[DFT-LDA] sodium magnesium fluoride (NaMgF3) in #63, Cmc2₁ starting structure (remark: doubtful: it includes the strain energy of another functional's geometry): total energy with respect to the Pnma structure = 27.57 meV atom⁻¹
[PBE+D4] BaCO3 in R32 (remark: doubtful: it includes the strain energy of another functional's geometry): total energy with respect to the Pnma structure = 58.81 meV atom⁻¹
[DFT (PBE)] B20 nickel monosilicide (remark: doubtful: it includes the strain energy of another functional's geometry): total energy with respect to the Pnma structure = 105.0 meV atom⁻¹
[SCAN] lithium manganese phosphate (LiMnPO4) in #82 (remark: doubtful: it includes the strain energy of another functional's geometry): total energy with respect to the Pnma structure = 34.36 meV atom⁻¹
[PET-OMat-S (machine-learned potential)] platinum silicide (PtSi) in #216: total energy with respect to the Pnma structure = 248.7 meV atom⁻¹
[PET-OMat-S (machine-learned potential)] EuGe2-type barium disilicide: total energy with respect to the Pnma structure = 12.97 meV atom⁻¹
[DFT-LDA] titanium monosilicide (TiSi) in #216: total energy with respect to the Pnma structure = 1560 meV atom⁻¹
[MACE-MPA-0 (machine-learned potential)] CaCO3 in P321: total energy with respect to the Pnma structure = -6.13 meV atom⁻¹
[TPSS] magnesium orthosilicate (Mg2SiO4) in #55 (remark: doubtful: it includes the strain energy of another functional's geometry): total energy with respect to the Pnma structure = 132.9 meV atom⁻¹
[r2SCAN meta-GGA] Ni2In-type calcium hydride (remark: doubtful: it includes the strain energy of another functional's geometry): total energy with respect to the Pnma structure = 62.57 meV atom⁻¹
[rev-vdW-DF2] tin selenide (SnSe) in #186: total energy with respect to the Pnma structure = 165.4 meV atom⁻¹
[MACE-MPA-0 (machine-learned potential)] rutile titanium dioxide (remark: doubtful): total energy with respect to the Pnma structure = 34.70 meV atom⁻¹